DFT results

We ran DFT-r2SCAN on Ca2LaRuO6 (P-1) and found that its 11 component of the elastic stiffness tensor in Voigt notation is 219 GPa, its 12 component of the elastic stiffness tensor in Voigt notation is 120 GPa, its 13 component of the elastic stiffness tensor in Voigt notation is 92.2 GPa, its 22 component of the elastic stiffness tensor in Voigt notation is 223 GPa, its 23 component of the elastic stiffness tensor in Voigt notation is 84.6 GPa and its 33 component of the elastic stiffness tensor in Voigt notation is 235 GPa.

We ran DFT-r2SCAN on Tl₄UO₂(CO₃)₃ (C2/c, No. 15) and found that its 11 component of the elastic stiffness tensor in Voigt notation is 30.2 GPa, its 12 component of the elastic stiffness tensor in Voigt notation is 22.2 GPa, its 13 component of the elastic stiffness tensor in Voigt notation is 20.1 GPa, its 22 component of the elastic stiffness tensor in Voigt notation is 50.8 GPa, its 23 component of the elastic stiffness tensor in Voigt notation is 23.2 GPa and its 33 component of the elastic stiffness tensor in Voigt notation is 40.0 GPa.

We ran DFT-r2SCAN on Rb₂BaP₄O₁₂ (I4̄, No. 82) and found that its 11 component of the elastic stiffness tensor in Voigt notation is 47.0 GPa, its 12 component of the elastic stiffness tensor in Voigt notation is 5.8 GPa, its 13 component of the elastic stiffness tensor in Voigt notation is 12.8 GPa, its 33 component of the elastic stiffness tensor in Voigt notation is 55.0 GPa, its 44 component of the elastic stiffness tensor in Voigt notation is 19.3 GPa and its 66 component of the elastic stiffness tensor in Voigt notation is 17.2 GPa.

When Na₂Fe(SO₄)F₃ (P2₁/m, No. 11) is calculated with r2SCAN+U, the 11 component of the elastic stiffness tensor in Voigt notation is 73.0 GPa, the 12 component of the elastic stiffness tensor in Voigt notation is 26.3 GPa, the 13 component of the elastic stiffness tensor in Voigt notation is 5.8 GPa, the 22 component of the elastic stiffness tensor in Voigt notation is 118 GPa, the 23 component of the elastic stiffness tensor in Voigt notation is 19.6 GPa and the 33 component of the elastic stiffness tensor in Voigt notation is 59.0 GPa.

When C16H18O3 (P21) is calculated with r2SCAN+rVV10, the 11 component of the elastic stiffness tensor in Voigt notation is 22.7 GPa, the 12 component of the elastic stiffness tensor in Voigt notation is 11.4 GPa, the 13 component of the elastic stiffness tensor in Voigt notation is 13.9 GPa, the 22 component of the elastic stiffness tensor in Voigt notation is 21.5 GPa, the 23 component of the elastic stiffness tensor in Voigt notation is 8.8 GPa and the 33 component of the elastic stiffness tensor in Voigt notation is 24.9 GPa.

When Ca₂ZnSbN (P4/mmm, No. 123) is calculated with DFT-r2SCAN, the 11 component of the elastic stiffness tensor in Voigt notation is 128 GPa, the 12 component of the elastic stiffness tensor in Voigt notation is 18.8 GPa, the 13 component of the elastic stiffness tensor in Voigt notation is 52.4 GPa, the 33 component of the elastic stiffness tensor in Voigt notation is 138 GPa, the 44 component of the elastic stiffness tensor in Voigt notation is 62.2 GPa and the 66 component of the elastic stiffness tensor in Voigt notation is 41.0 GPa.

We ran DFT-r2SCAN on BaAgAu2In (I-4m2) and found that its 11 component of the elastic stiffness tensor in Voigt notation is 76.2 GPa, its 12 component of the elastic stiffness tensor in Voigt notation is 50.4 GPa, its 13 component of the elastic stiffness tensor in Voigt notation is 57.4 GPa, its 33 component of the elastic stiffness tensor in Voigt notation is 92.4 GPa, its 44 component of the elastic stiffness tensor in Voigt notation is 22.8 GPa and its 66 component of the elastic stiffness tensor in Voigt notation is 13.6 GPa.

We ran DFT-r2SCAN on ordered YGa₁.₅Al₀.₅ (Cm, No. 8) and found that its 46 component of the elastic stiffness tensor in Voigt notation is -3.0 GPa.